First-principles data

| formula | space group | system | theory | result |
|---|---|---|---|---|
| WMo3Te2Se6 | P3m1 | at 300 K | r²SCAN+rVV10 | phonon frequency below which 50% of the heat is carried 64 cm^-1; phonon frequency below which 90% of the heat is carried 115 cm^-1 |
| HfCaS3 | Pnma | - | r2SCAN | pressure coefficient of the highest-frequency mode 4.9 cm-1/GPa; γ_i of the highest-frequency mode 0.91; minimum Grüneisen coefficient of vibrational modes with wavenumbers of at least 50 cm-1 0.4; bulk modulus of elasticity 77 GPa |